Calculated properties

1. Ba2CoGe2O7 (P-421m), double counting: following, bands: pbesol, kelvin: 300: PBEsol+DMFT at 300 K, paramagnetic DMFT spectral gap in the paramagnetic state 3.9 eV, maximum single-axis long-lived local moment of the paramagnetic phase from DMFT 2.90 Bohr magnetons, maximum instantaneous local moment along a single axis (DMFT) 2.90 Bohr magnetons